DFT results

At the HSE06 level, O_i point defect near the interface of a-Al2O3 on a-InGaZn4O7 (z = 5.7 Å into a-InGaZn4O7 (z = 0 at interface 1), bonding neighbors: q = +1, 1 Ga + 2 Zn, and q = -2, 3 Ga) (remark: one site in one model; the defect moves or rebonds away from this site; its depth differs with its charge) shows a net magnetic moment (spin only) in charge state -2 of 0.00 μB, a nearest-neighbor distance of the O atom, to Ga, charge state -2 of 1.852 Å and an IAO charge on the oxygen atom (q = -2) of -0.78 e. According to HSE06, As on Ga's site with added H near the interface of Al2O3 on cation-terminated In0.5Ga0.5As(001) (0.6 Å into the In0.5Ga0.5As from interface 1, the upper cation-terminated (001) face of In0.5Ga0.5As against Al2O3) (remark: one site in one model; the passivant doesn't stay bonded at the defect) has a net magnetic moment (spin only) in charge state +2 of 1 μB and a highest Hirshfeld atomic spin density, on As, q = +2 of 0.39 μB. At the RPBE-D3(0) on r²SCAN+rVV10 geometries level, one P atom on free-standing monolayer 1H-WS2 with one S vacancy in the upper face (at the transition state for passing through) (remark: bonds of the sheet break open; new bonds form within the sheet; a lower path may be missing) shows a net spin moment of 1 μB. At the HSE06 level, O_i in the interfacial region of SiO2 on Si(111) (0.7 Å into the Si from interface 1, bonded to 2 Si at charge 0, bonded to 2 Si at charge -2) (remark: one site in one model; its rebonding leaves an atom further out short of a bond) shows a net magnetic moment (spin only) in charge state -2 of 0.00 μB, a nearest-neighbor distance of the O atom, to Si, charge state -2 of 1.679 Å and an IAO charge on the oxygen atom (q = -2) of -0.95 e. At the HSE06 level, O on C's site with added H near the interface of nitrided SiO2 on the polar faces of 4H-SiC (0.9 Å into the 4H-SiC from interface 1 (4H-SiC Si face (0001), SiO2 nitrided)) (remark: one site in one model) shows a net magnetic moment (spin only) in charge state -1 of 0.00 μB. According to HSE06, an O vacancy near the interface of orthorhombic HfO2(100) on amorphous SiO2 (4.5 Å into the orthorhombic HfO2 from interface 1, at a site bonded to 3 Hf) (remark: one site in one model) has a net magnetic moment (spin only) in charge state -2 of 0.00 μB and a minimum hafnium–hafnium separation across the vacancy in the -2 charge state of 3.06 Å. At the HSE06 level, H_i near the Al2O3/Al0.25Ga0.75N(0001) interface (2.4 Å into the Al0.25Ga0.75N from interface 2, the N face, (000-1), of Al0.25Ga0.75N against Al2O3, bonded to 1 N at charge +1, bonded to 2 Al + 1 Ga at charge -1) (remark: one site in one model) shows a net magnetic moment (spin only) in charge state 0 of 1 μB, an IAO charge on the hydrogen atom (q = 0) of 0.04 e and a highest Hirshfeld atomic spin density, on H, q = 0 of 0.34 μB. At the HSE06 level, a Si dangling bond (backed by two O and one Si) with added Br near the interface of SiO2 on Si0.75Ge0.25(110) strained to Si (1.4 Å into the amorphous SiO2 from interface 1) (remark: one site in one model) shows a net magnetic moment (spin only) in charge state 0 of 0.00 μB, a nearest-neighbor distance of the Br atom, to Si, charge state 0 of 2.198 Å and an IAO charge on the bromine atom (q = 0) of -0.21 e. At the RPBE-D3(0) on r²SCAN+rVV10 geometries level, one H atom on free-standing monolayer 1H-WS2 with two S vacancies, one in each face and as close as they can be (as landed) shows a net spin moment of 1 μB. At the HSE06 level, a regular O atom (as a self-trapping site) near the interface of amorphous Al2O3 on amorphous InGa3Zn2O8 (interface 2, depth 1.9 Å into a-Al2O3, 2 aluminum neighbors) (remark: one site in one model) shows a net magnetic moment (spin only) in charge state 0 of 0.00 μB. According to HSE06, NH2 on Te's site in free-standing monolayer 2H-MoTe2 (remark: may be a broken-symmetry spin state; such sites, shapes and spins missed their lab check) has a N_↑ − N_↓ (q = -1) of 2 μB. At the HSE06 level, an O vacancy near the interface of amorphous Al2O3 on the (001) surface of bixbyite In2O3 (interface 2, depth 4.1 Å into a-Al2O3, 3 aluminum neighbors) (remark: one site in one model) shows a net magnetic moment (spin only) in charge state 0 of 0.00 μB and a minimum aluminum–aluminum separation across the vacancy in the 0 charge state of 2.61 Å. At the HSE06 level, a regular O atom (as a self-trapping site) near the interface of amorphous HfO2 on amorphous InGaZn4O7 (interface 1, depth 3.7 Å into a-HfO2, 2 hafnium neighbors) (remark: one site in one model) shows a net magnetic moment (spin only) in charge state 0 of 0.00 μB. At the HSE06 level, V_Ge near the interface of Si0.5Ge0.5 grown pseudomorphically on Si(001) (d = 2.1 Å from interface 1 into Si0.5Ge0.5, NN: 4 Si) (remark: one site in one model) shows a net magnetic moment (spin only) in charge state 0 of 0.00 μB and a minimum silicon–silicon separation across the vacancy in the 0 charge state of 2.85 Å. At the HSE06 level, a Ga vacancy with added 3 H near the interface of Al2O3 on GaN(0001) (3.4 Å into the GaN from interface 1, the Ga face, (0001), of GaN against Al2O3) (remark: one site in one model) shows a net magnetic moment (spin only) in charge state +2 of 0.00 μB. According to HSE06, O_i point defect near the interface of a-HfO2 on a-InGa3Zn2O8 (z = 3.1 Å into a-HfO2 (z = 0 at interface 1), bonding neighbors: q = +2, 1 Hf + 2 O, and q = -2, 4 Hf) (remark: one site in one model; its depth differs with its charge) has a net magnetic moment (spin only) in charge state -1 of 1 μB, a nearest-neighbor distance of the O atom, to Hf, charge state -1 of 2.104 Å, an IAO charge on the oxygen atom (q = -1) of -0.74 e and a highest Hirshfeld atomic spin density, on O, q = -1 of 0.70 μB. At the HSE06 level, a substitutional Se on the site of a threefold N with two Al and one Ga neighbours, near the Si3N4/polar Al0.25Ga0.75N interface (distance from interface 2 1.0 Å, within Al0.25Ga0.75N, (000-1) N-face in contact with Si3N4) (remark: one site in one model) shows a net magnetic moment (spin only) in charge state 0 of 0.00 μB, a nearest-neighbor distance of the Se atom, to Ga, charge state 0 of 2.344 Å and an IAO charge on the selenium atom (q = 0) of -0.18 e. According to HSE06, nitrogen on the oxygen site near the interface of a-SiO2 on a-InGaZnO4 (interface 1, depth 3.0 Å into a-InGaZnO4, CN(Ga) = 1, CN(In) = 1, CN(Zn) = 2) (remark: one site in one model) has a net magnetic moment (spin only) in charge state +4 of 1 μB, a nearest-neighbor distance of the N atom, to O, charge state +4 of 1.309 Å, an IAO charge on the nitrogen atom (q = +4) of 0.13 e and a highest Hirshfeld atomic spin density, on N, q = +4 of 0.62 μB.